r2SCAN ΔSCF on r2SCAN+rVV10 geometries predicts that a surface Hf atom (bonded to 7 O, and to F of the adsorbate; 1.9 Å below the adsorbate-free surface's top heavy atom) beside intact adsorbed WF6 on hydroxylated monoclinic HfO2(-111) surface (2.3 terminal OH/nm², 2.3 bridging OH/nm²) (areal coverage of 0.76 per square nanometer) (remark: its lab check passed, but had no case like this; less sure for a transition metal in a compound) has a core-level Hf 4f7/2 binding-energy shift (relative to the substrate's own line) of 0.43 eV, an initial-state part of the Hf 4f7/2 shift (relative to the substrate's own line) of 0.31 eV and a final-state (screening) part of the Hf 4f7/2 shift (relative to the substrate's own line) of 0.12 eV.